| Crystal | Symmetry | Functional | Remark | ΔHf [eV/atom] |
|---|---|---|---|---|
| Ba2HfMoO6 | Fm-3m | PBEsol | - | -3.00 |
| Ga4InHgS8 | P-42m | HSE06 | doubtful: it includes the strain energy of another functional's geometry | -0.60 |
| ZnPdLa2O6 | R-3 | HSE06 | - | -2.28 |
| Re3ZrS5Te3 | P3m1 | LDA | doubtful: it includes the strain energy of another functional's geometry | -0.48 |
| SiNiGe | Pnma | PBEsol | - | -0.19 |
| GeSi3 | P-4m2 | PBEsol | - | 0.01 |
| Pb4Ag3AuBa2 | P-4m2 | BEEF-vdW | - | -0.30 |
| ordered ZnS0.5Se0.5 | Pmn2_1 | PBEsol | - | -0.73 |
| HfTa2Ge3C6 | P3m1 | HSE06 | - | 0.25 |
| BaSrTe2 | P4/mmm | PET-OMAD-S (machine-learned potential) | - | -1.73 |
| HfTaW6S12Se4 | Imm2 | r2SCAN+D3(BJ) | doubtful: it includes the strain energy of another functional's geometry | -0.93 |
| RuCu4Au4 | I4/mmm | PBEsol | - | 0.15 |
| In4ScY3O12 | Pm | HSE06 | - | -2.60 |
| PdMoGe2Si2 | R-3m | PBEsol | - | -0.03 |
| C3H5AuClN | P2_1/m | r2SCAN+D3(BJ) | - | -0.14 |
| SrPd2SnP | I4mm | LDA | doubtful: it includes the strain energy of another functional's geometry | -0.79 |